Simulation summary

crystal	case	method	remark	log10 of the product desorption prefactor in s⁻¹ (250 °C)	250 °C desorption rate constant of the gaseous product, as log10(k/s⁻¹)
β-Si3N4(0001) surface terminated with 6.0 Si-H and 6.0 NH groups per nm²	reaction Si-H* + BuSH → Si-SBu* + H2 (BuSH = butanethiol), 1.50 nm² slab cell, gas phase at 10 Pa	transition-state theory on r2SCAN+rVV10	not checked against measurements	12.5	12.9
dimerized Ge(100)-(2×1) surface saturated with one H atom per dimer atom	reaction Ge-H* + SiH4 → Ge-SiH3* + H2, 1.28 nm² slab cell, gas phase at 10 Pa	transition-state theory on r2SCAN+rVV10	not checked against measurements; other bonds change too	11.6	12.3
amorphous TiO2 with 4.1 OH per nm²	reaction O-H* + MoCp2H2 → O-MoH(C5H5)2* + H2 (MoCp2H2 = bis(cyclopentadienyl)dihydridomolybdenum), 1.46 nm² cell, gas at 10 Pa	transition-state theory on r2SCAN+rVV10	not checked against measurements; one patch of a glass that a learned potential made	12.3	12.7
dimerized Si(100)-(2×1) surface saturated with one H atom per dimer atom	reaction Si-H* + Hacac → Si-acac* + H2 (Hacac = acetylacetone (enol)), 1.18 nm² slab cell, gas phase at 10 Pa	transition-state theory on r2SCAN+rVV10	not checked against measurements	12.4	12.6